First-principles data

DFT-HSE06 predicts that Ag2HgSnSe4 (Pmn21) (+3% uniaxial strain along [010], other dimensions held) has a calculated smallest direct gap of 0.441 eV.

HISS+SOC predicts that GaPtMo (Cmmm, #65) (remark: doubtful: it relaxed to a cell whose proportions differ from the given one's by over 8%) has a calculated energy gap of 0.00 eV.

DFT-HSE06 predicts that Cd₃Au₈ (C2/m, #12) has an enthalpy of formation of -0.16 eV per atom.

DFT-HSE06 predicts that In₃AlCd₂O₈ (R3̄m, #166) has a calculated smallest direct gap of 2.743 eV.

OFR2 gives Ni₂LuMgP₂ (P3̄m1, #164) a V/N of 15.0 Å³/atom.

PET-OMat-S (machine-learned potential) gives RePd5 (Cmmm) (-2.4% biaxial strain in the (001) plane) a strain energy of 14.81 meV atom⁻¹ and an average of the two in-plane principal stresses (tension taken as positive) of -6.749 GPa.

DFT (LDA) predicts that arsenic(II) sulfide (Fm3̄m, #225) (remark: doubtful: it includes the strain energy of another functional's geometry) has a ΔE relative to C2/c of 203.0 meV atom⁻¹.

AM05 predicts that cubic SnTiO3 (Pm-3m) (started as Pmmm) has a ΔE relative to P4mm of 58.97 meV atom⁻¹.

r2SCAN+D3(BJ) gives CaCuO2 (Cmmm) (+1.5% biaxial strain in the (010) plane) a V/N of 11.8 Å³/atom.

HISS predicts that RbCl₂ (I4/mmm, #139) ((110) in-plane biaxial strain of +1.5%) has a V/N of 39.8 Å³/atom.

vdW-DF-cx gives RhZnTi₄ (P4/nmm, #129) a calculated energy gap of 0.00 eV.

DFT-HSE06 predicts that YLu2TaO7 (Cmcm) (+2.25% biaxial strain in the (001) plane) has a V/N of 13.3 Å³/atom.

PET-MAD-S 1.6 (machine-learned potential) predicts that SnInRhCa (Cmc2₁, #36) (at p = 2 GPa) has a bulk modulus B0 of 80 GPa.

PET-MAD-S 1.6+D3(BJ) (machine-learned potential) predicts that tetradymite-type Sb₂SeTe₂ (R3̄m, #166) (under +1.8% shear between [11̄00] and [0001]) has a strain energy of 0.483 meV atom⁻¹ and a shear stress τ of 0.276 GPa.

HSE12s gives GaAl₅P₅As (Pmm2, #25) (under +2.25% shear between [001] and [010]) a calculated energy gap of 2.01 eV.

r2SCAN+rVV10 gives Sc₄SnTe₇ (P3̄m1, #164) (remark: doubtful: two programs disagree under rev-vdW-DF2) a unit-cell parameter c of 24.17 Å.